Calculated properties

With optB88-vdW//rev-vdW-DF2, we obtain for the elementary step Ti(NH)I₃* → TiNI₃* + H* at the N/Ti-terminated (100) surface of TiN (remark: this method puts whole depositions too far uphill) a reaction energy with each species adsorbed separately of 0.89 eV.
Calculations on the reaction CHCHO* → CCHO* + H* on Mo(321) with RPBE//rev-vdW-DF2 (remark: not checked against measurements) yield a reaction energy with each species adsorbed separately of -0.55 eV.
Calculations on the reaction Cl* + SiH4 → H* + SiH3Cl on Cl-terminated Si₀.₅Ge₀.₅(100)-(2×1) (one Cl per dimer atom) (1.22 nm² cell) with HSE06-D3(BJ)//r²SCAN+rVV10 (remark: not checked against measurements; one random arrangement of the alloy) yield a reaction energy from the separated reactants to the adsorbed products of -0.26 eV and a reaction energy including product desorption, relative to the separated reactants of -0.19 eV.
Calculations on the reaction Hf(NMe2)4 → HfC8H24N4(H2)* (in which the surface's O-H bond parts, with what it took from the surface in brackets; Hf(NMe2)4 = tetrakis(dimethylamido)hafnium) at a full inhibitor layer of trimethoxy(propyl)silane (bound by Si(nPr)(OMe)3 + H* → SiC5H13O2* + CH4O; 1.6 per nm²), less one molecule per cell, on a-Ta₂O₅ (4.7 OH/nm²) (1.27 nm² cell) with optB88-vdW//r²SCAN+rVV10 (remark: not checked against measurements; one patch of a glass that a learned potential made; the slab has a lower form) yield a reaction energy from the separated reactants to the adsorbed products of -1.94 eV.
Calculations on the surface reaction HCOOH_ads → CHOH_ads + O_ads on single-crystal Ru(0001) with optB88-vdW//rev-vdW-DF2 (remark: not checked against measurements) yield a reaction energy with each species adsorbed separately of -0.56 eV.
With RPBE//rev-vdW-DF2, we obtain for the surface reaction CNH_ads → CN_ads + H_ads on single-crystal Cu(111) (remark: not checked against measurements) a reaction energy with each species adsorbed separately of -0.16 eV.
Calculations on the reaction O2* → 2 O* on Mo/Si-terminated tetragonal MoSi2(110) with RPBE//rev-vdW-DF2 (remark: not checked against measurements) yield a reaction energy with each species adsorbed separately of -3.84 eV.
With rev-vdW-DF2, we obtain for the reaction CH2OH* → CH2* + OH* on Si-terminated Mo5Si3(110) (remark: not checked against measurements) a reaction energy with each species adsorbed separately of -1.26 eV.
Calculations on the reaction Hf(NO3)4 → HfN3O10* + NO2* (in which further bonds part too) on clean C54-TiSi₂(001) surface (1.57 nm² cell) with optB88-vdW//r²SCAN+rVV10 (remark: not checked against measurements; a structure isn't fully relaxed; other bonds change too; the slab has a lower form) yield a reaction energy with the products still adsorbed and the surface annealed, referenced to the separated reactants of -10.09 eV.
Calculations on the reaction CHCC* → CH* + C2* on Co(0001) with r²SCAN+rVV10//rev-vdW-DF2 (remark: not checked against measurements) yield a reaction energy with each species adsorbed separately of 0.31 eV.
Calculations on the dissociation step *Rh(C₂H₅)(PF₃)₂ → *Rh(PF₃)₂ + *C₂H₅ on the (111) facet of Rh with optB88-vdW//rev-vdW-DF2 (remark: this method puts whole depositions too far uphill) yield a reaction energy with each species adsorbed separately of 0.06 eV.
With RPBE//rev-vdW-DF2, we obtain for the reaction SiN(C(CH3)(NCH3))(CH3)* → Me-amd* + Si* on Sc/Si-terminated ScSi(010) (axes c < a < b) (Me-amd: N,N'-dimethylacetamidinate) (remark: not checked against measurements; the program warned about an electronic state) a reaction energy with each species adsorbed separately of -1.38 eV.
Calculations on surface decomposition of Al(CH₃)₂Br* to Al(CH₃)₂* + Br* on the Al termination of Al₃Ta(110) with RPBE//rev-vdW-DF2 (remark: this method puts whole depositions too far uphill) yield a reaction energy with each species adsorbed separately of 0.23 eV.
Calculations on the reaction SiH3(g) + H* → SiH4(g) (abstraction by a radical) at a surface Ge atom on H-covered Ge(111) (1.25 nm² cell) with HSE06-D3(BJ)//r²SCAN+rVV10 with a ωB97M-V cluster correction (remark: not checked against measurements) yield an E_rxn (separated products vs. separated reactants) of -0.94 eV.
With optB88-vdW//rev-vdW-DF2, we obtain for the reaction CH2NH* → CHNH* + H* on Si-terminated ZrSi2(021) (axes c < a < b) (remark: not checked against measurements) a reaction energy with each species adsorbed separately of -0.08 eV.
With r²SCAN+rVV10//rev-vdW-DF2, we obtain for the reaction CH3CH* + O* → CH3C* + OH* on Ir(111) (remark: not checked against measurements) a reaction energy with each species adsorbed separately of -0.77 eV.
Calculations on the reaction OH* + CF3C2H4SH → C3H4F3S* + H2O on amorphous SiO2 with 4.1 OH per nm² (1.45 nm² cell) with ωB97M-V//r²SCAN+rVV10 (remark: not checked against measurements; one patch of a glass that a learned potential made; the slab has a lower form) yield a reaction energy from the separated reactants to the adsorbed products of 0.12 eV, a reaction energy including product desorption, relative to the separated reactants of 0.30 eV and a ΔE_des (gaseous product) of 0.18 eV.
With rev-vdW-DF2, we obtain for the reaction AlH2(CH3)* → AlH2* + CH3* on Al/Sc-terminated Al3Sc(111) (remark: this method puts whole depositions too far uphill) a reaction energy with each species adsorbed separately of 0.19 eV.
Calculations on the reaction Rh(C2H4)Cl2* → RhCl2* + C2H4* on Al/Rh-terminated RhAl(110) with optB88-vdW//rev-vdW-DF2 (remark: this method puts whole depositions too far uphill) yield a reaction energy with each species adsorbed separately of -0.35 eV.
With optB88-vdW//rev-vdW-DF2, we obtain for surface decomposition of CHCHCHCHCH* to CHCHCHCCH* + H* on the Si termination of NbSi₂(101̄2) (remark: not checked against measurements) a reaction energy with each species adsorbed separately of -0.50 eV.
Calculations on the reaction Si-Si + HF → Si-F + H-Si of one molecule with one Si-Si bond in hydrogenated amorphous silicon carbide (SiC:H) with 42% H (modelled as Si40C44H60) (at one 2.21 Å bond picked as typical, with the attacked Si bonded to 1 H, 2 C and 1 Si, and the leaving Si to 3 C and 1 Si at angles of 88°, 100° and 115° to the bond) with PBE0-D3(BJ) on r²SCAN+rVV10 geometries (remark: the same calculation in r2SCAN+rVV10 missed its lab check on reaction energies; the glass is a bond-switching model; other bonds change too; the attacked bond doesn't fully break) yield an E(product) − E(empty glass) − E(free molecule) of -0.04 eV.
Calculations on the reaction AsH3 → AsH2* + H* (opening one of the surface's Si-Si bonds) on Si(100)-(2×1) with two H per dimer, one on each dimer atom (1.18 nm² cell) with r²SCAN+rVV10 (remark: not checked against measurements) yield a reaction energy from the separated reactants to the adsorbed products of -0.45 eV.
With r²SCAN+rVV10//rev-vdW-DF2, we obtain for the reaction Ti(Cp)* → Ti* + (Cp)* on Al-terminated Al3Ti(110) (remark: this method puts whole depositions too far uphill) a reaction energy with each species adsorbed separately of 2.22 eV.
With RPBE//rev-vdW-DF2, we obtain for the reaction Al(dmap)* → Al* + dmap* on Al/Ni-terminated NiAl(110) (dmap: 1-dimethylamino-2-propoxide) (remark: this method puts whole depositions too far uphill) a reaction energy with each species adsorbed separately of 1.87 eV.
With r²SCAN on r²SCAN+rVV10 geometries, we obtain for the reaction Si-N + HCl → Si-Cl + H-N of one molecule with one Si-N bond in Si₃N₄ in non-crystalline form (lowest found in a search over such bonds) (remark: the same calculation in r2SCAN+rVV10 missed its lab check on reaction energies; a learned potential made the glass; the attacked bond doesn't fully break) an E(product) − E(empty glass) − E(free molecule) of 0.27 eV.
With RPBE//rev-vdW-DF2, we obtain for dissociation of adsorbed Co(CH₂CHCH) into Co* and CH₂CHCH* on Co/Si-terminated CoSi(100) (remark: this method puts whole depositions too far uphill) a reaction energy with each species adsorbed separately of 0.54 eV.
With RPBE//rev-vdW-DF2, we obtain for the dissociation of adsorbed SiH₂CH₃ to adsorbed CH₃ and SiH₂ on Si-terminated HfSi(210) (lattice constants b < c < a) (remark: not checked against measurements) a reaction energy with each species adsorbed separately of 0.91 eV.
Calculations on the elementary step SiClF₃* → SiClF₂* + F* at the Ni/Si-terminated (111) surface of NiSi with RPBE//rev-vdW-DF2 (remark: not checked against measurements) yield a reaction energy with each species adsorbed separately of -0.95 eV.
Calculations on the reaction Si-O + H2 → Si-H + H-O of one molecule with one Si-O bond in organosilicate glass (SiCOH) with one methyl group to each Si (modelled as Si22C22O33H66) (at one 1.63 Å bond picked for a low product, with the attacked Si bonded to 3 O and 1 C, and the leaving O to 2 Si at an angle of 135° to the bond) with r²SCAN on r²SCAN+rVV10 geometries (remark: the same calculation in r2SCAN+rVV10 missed its lab check on reaction energies; the glass is a bond-switching model) yield an E(product) − E(empty glass) − E(free molecule) of 0.88 eV.
Calculations on NH₃* + I* → NH₂* + HI* on the Si-terminated TiSi(210) surface (b < c < a) with r²SCAN+rVV10//rev-vdW-DF2 (remark: not checked against measurements) yield a reaction energy with each species adsorbed separately of 1.47 eV.
With r²SCAN+rVV10, we obtain for the reaction BuSH → SBu* + H* (by S-H scission; BuSH = butanethiol) on disordered RuO2 layer on Ru(0001), with 3.8 OH per nm² (a model of ruthenium's native oxide) (1.57 nm² cell) (remark: not checked against measurements; one patch of a glass that a learned potential made) a reaction energy from the separated reactants to the adsorbed products of -1.66 eV.
With optB88-vdW//rev-vdW-DF2, we obtain for the reaction Ta(NH2)(HI)I* → Ta(NH2)I* + HI* on N-terminated ε-TaN(10-11) (remark: this method puts whole depositions too far uphill) a reaction energy with each species adsorbed separately of -0.41 eV.